{"formula": "HfO2/SiO2/strained-Si0.5Ge0.5(001) stack (Si in-plane lattice parameter)", "case": "O atom (bonded to 3 Hf at 1.97 to 2.27 Å; 3.6 Å into the amorphous HfO2 from the SiO2/HfO2 interface nearest the channel's lower face) in a stack", "xc": "r2SCAN ΔSCF on HSE06 geometries", "remark": "atoms' shifts narrowly missed their lab check; one small model of the interface; the alloy is an ordered stand-in; a final state kept from drawing electrons into an empty level; includes this model's interface dipole", "ΔEB(O 1s) relative to the average inside the amorphous SiO2 on the upper channel face [eV]": -1.42}